Computed values

Ga for Si in plane 3 (site 2, with 1 Ge and 3 Si as neighbours) at a contact of amorphous Ti0.50(Si,Ge)0.50 on Si0.5Ge0.5, sample 13
functional: r²SCAN
volume increase due to the dopant: -0.635 Å³
E_res after dopant removal: 0.00016 eV
magnitude of the residual volume change after removing the dopant: 0.039 Å³

In-for-Si substitution in layer 2 of a-Ni0.50(Si,Ge)0.50/Si0.5Ge0.5 interface sample 1 (site 2, NN: 2 Ge + 2 Si)
functional: r²SCAN
volume increase due to the dopant: 4.55 Å³
E_res after dopant removal: -0.0014 eV
magnitude of the residual volume change after removing the dopant: 0.43 Å³

As-for-Si substitution in layer 5 of a-Ti0.33(Si,Ge)0.67/Si0.5Ge0.5 interface sample 4 (site 1, NN: 1 Ge + 3 Si)
functional: r²SCAN
volume increase due to the dopant: 2.65 Å³
E_res after dopant removal: 0.00037 eV
magnitude of the residual volume change after removing the dopant: 0.042 Å³

substitutional antimony dopant at the amorphous-Ti0.50Si0.50-on-Si contact (wide sample 6, atomic layer 1, Si site 5, neighbouring atoms: 1 Ti and 4 Si)
functional: r²SCAN
volume increase due to the dopant: 7.89 Å³
E_res after dopant removal: 0.0019 eV
magnitude of the residual volume change after removing the dopant: 0.15 Å³

In_Si at the a-Ti0.50Si0.50/Si contact (plane 3, site 4, 4 Si neighbours, sample 14)
functional: r²SCAN
volume increase due to the dopant: 3.23 Å³
E_res after dopant removal: 0.00045 eV
magnitude of the residual volume change after removing the dopant: 0.19 Å³

Sn-doped a-Ti0.33(Si,Ge)0.67/Si0.5Ge0.5 contact sample 3 (dopant on Si site 2, layer 4, neighbors: 4 Si)
functional: r²SCAN
volume increase due to the dopant: 7.59 Å³
E_res after dopant removal: 0.00012 eV
magnitude of the residual volume change after removing the dopant: 0.13 Å³

B_Si at the a-Ti0.50Si0.50/Si contact (plane 5, site 2, 4 Si neighbours, sample 5)
functional: r²SCAN
volume increase due to the dopant: -10.8 Å³
E_res after dopant removal: 0.00020 eV
magnitude of the residual volume change after removing the dopant: 0.0056 Å³

S for Si in the film (site 1, with 3 Ge and 1 Si as neighbours) at a contact of amorphous Ti0.50(Si,Ge)0.50 on Si0.5Ge0.5, wide sample 6
functional: r²SCAN
volume increase due to the dopant: 6.61 Å³
E_res after dopant removal: 0.00036 eV
magnitude of the residual volume change after removing the dopant: 0.22 Å³

As for Si in the film (site 6, with 7 Ti and 2 Si as neighbours) at a contact of amorphous Ti0.50Si0.50 on Si, wide sample 3
functional: r²SCAN
volume increase due to the dopant: 2.60 Å³
E_res after dopant removal: 0.0013 eV
magnitude of the residual volume change after removing the dopant: 0.15 Å³

B-for-Si substitution in layer 4 of a-Ti0.33(Si,Ge)0.67/Si0.5Ge0.5 interface sample 4 (site 2, NN: 3 Ge + 1 Si)
functional: r²SCAN
volume increase due to the dopant: -10.1 Å³
E_res after dopant removal: 0.00097 eV
magnitude of the residual volume change after removing the dopant: 0.28 Å³

P substituting for Si in plane 1 of the interface between Si0.5Ge0.5 and amorphous Ti0.62(Si,Ge)0.38 (site 4, 2 Ti and 3 Ge neighbors, sample 1)
functional: r²SCAN
volume increase due to the dopant: -0.688 Å³
E_res after dopant removal: 0.0011 eV
magnitude of the residual volume change after removing the dopant: 0.18 Å³

Al replacing Si in the amorphous Ti0.50(Si,Ge)0.50 contact film on Si0.5Ge0.5 (site 11, 7 Ti and 3 Si neighbors, wide sample 3)
functional: r²SCAN
volume increase due to the dopant: 3.86 Å³
E_res after dopant removal: 0.00096 eV
magnitude of the residual volume change after removing the dopant: 0.17 Å³